Task: estimate the HSE06 result for monoclinic TiCuLa₂O₆ (C2/c).
Answer: calculated smallest direct gap 3.42 eV, crystal density 6.64 g cm⁻³ and E_compound − E_competing phases 77 meV/atom

Task: estimate the r2SCAN+rVV10 result for orthorhombic PtTi₃P₂ (Pmn2₁).
Answer: calculated bandgap energy 0.00 eV

Q: What does r2SCAN give for monoclinic Au₅Ti₃Sr (C2/m)?
A: The crystal density is 11.72 g cm⁻³, the E_compound − E_competing phases is 91 meV/atom, the cohesive energy per atom is 4.15 eV per atom and the DOS at EF is 0.56 per eV per atom.

Q: What does r2SCAN give for Y3Rh2Ge (Cmcm)?
A: The V/N is 21.8 Å^3/atom.

Task: estimate the r2SCAN result for Ni7Fe10O24 (C2/m).
Answer: V/N 10.2 Å^3/atom

Task: estimate the r2SCAN result for In3C (P-3m1).
Answer: formation energy per atom 0.63 eV per atom

Q: What does r2SCAN+rVV10 give for orthorhombic GaNiYS₄ (Pnma)?
A: The crystal density is 3.94 g cm⁻³ and the cohesive energy per atom is 4.79 eV per atom.

Task: estimate the rev-vdW-DF2 result for orthorhombic NbOBr₂F (Imm2).
Answer: calculated bandgap energy 1.35 eV

Q: What does r2SCAN give for rhombohedral Sn₂Ge (R3m)?
A: The crystal density is 5.55 g cm⁻³, the E_compound − E_competing phases is 30 meV/atom, the cohesive energy per atom is 3.44 eV per atom and the DOS at EF is 0.02 per eV per atom.

Q: What does r2SCAN+rVV10 give for orthorhombic HfSc₂MnSe₆ (Fdd2)?
A: The V/N is 23.6 Å^3/atom.

Q: What does r2SCAN give for AgAlO2 (P31m)?
A: The magnetization M is 0.00 μB per atom.

Q: What does r2SCAN give for tetragonal Ir₂CoMn (P4/mmm)?
A: The magnetization M is 0.11 μB per atom.

Task: estimate the r2SCAN result for orthorhombic ZnAg₄S₃ (Pca2₁).
Answer: magnetization M 0.00 μB per atom

Q: What does r2SCAN give for triclinic NbTa₂O₈ (P1̄)?
A: The V/N is 13.3 Å^3/atom.

Task: estimate the r2SCAN+rVV10 result for orthorhombic PdLa₂SiO₆ (Pnma).
Answer: magnetization M 0.00 μB per atom

Task: estimate the r2SCAN+rVV10 result for orthorhombic In₂CuLiTe₄ (P222₁).
Answer: magnetization M 0.00 μB per atom